Crystal & Symmetry & Case & Functional & Remark & Result & experiment \\
\hline
Pt-Al compound Pt$_{2}$Al$_{3}$ & P$\bar{3}$m1 & Zn replacing Al (ZnAl) (11-fold site), 1/27 substitution & BEEF-vdW & doubtful & ΔE$_{sub}$ 0.72 eV & - \\
Ti$_{3}$SnO (titanium tin oxide) & Cmcm & - & PBEsol & - & formation energy per atom -1.33 eV atom⁻¹ & - \\
Nb7Rh6 & R-3m & (10-11) surface, 4.4 Å film & PBEsol & - & workfunction 4.22 eV & - \\
wurtz-stannite MgCu$_{2}$SiS$_{4}$ & - & Br replacing S (BrS) (site 2 of 3), 1/16 substitution & LDA & - & net spin magnetisation per cell 1 μ_B; maximum site-projected spin moment 0.222 μ_B & - \\
PtCuTe4 & P2/m & Co substituting for Cu, 1 in 8 & LDA & - & density of states within about 0.4 eV of the Fermi energy 0.509 states/eV per atom & - \\
Hf-Ta-Ru compound Hf$_{3}$TaRu$_{4}$ & P4/mmm & Sc replacing Hf (ScHf) (site 2 of 2), 1/12 substitution & r2SCAN & - & lattice parameter a 3.206 angstrom; lattice parameter c 12.85 angstrom; doped-site bond distance d$_{avg}$, averaged over the 8 nearest neighbours 2.801 angstrom; relative change in volume per atom -0.208 % & - \\
Zr-Rh-Cu-Al compound Zr$_{3}$RhCu$_{2}$Al$_{3}$ & P31m & neutral B in an interstitial position (B$_\text{i}$), relative to the pure elements, supercell of 27 atoms & PBEsol & - & E$_{f}$ 0.64 eV & - \\
LiNbO3-type ZnSnO3 & R3c & Ag substituting for Zn, 1 in 8 & r2SCAN & - & net spin magnetisation per cell 0.999 μ_B; maximum site-projected spin moment 0.417 μ_B & - \\
ordered RbAl$_{0.5}$Ga$_{0.5}$Se$_{1.5}$S$_{0.5}$ & P1 & - & r2SCAN & - & formation energy per atom -1.27 eV atom⁻¹ & - \\
2H-zinc selenide & - & Ge replacing Zn (GeZn), 1/18 substitution & LDA & doubtful: it includes the strain energy of another functional's geometry & ΔE$_{sub}$ 1.94 eV & - \\
Gd2GeO5 & P21/c & Rh substituting for Ge, 1 in 4 & r2SCAN & doubtful & computed largest energy gap near the Fermi level 0.999 eV & - \\
KNa$_{2}$Sb (potassium sodium antimonide) & Fm$\bar{3}$m & (110)-oriented surface, film 5.4 angstroms in thickness & HISS & - & computed minimum direct band gap 0.907 eV & KNa2Sb (cubic, AlCu2Mn type, Fm-3m): band gap = 1.0 eV (p-type) \\